{"compound": "Al2In2AsSb3", "space_group": "C2", "method": "PET-OMat-S (machine-learned potential)", "vL (polycrystal) [km/s]": 4.030, "aggregate shear-wave velocity VS [km/s]": 2.253, "θD from the mean sound velocity [K]": 236.9}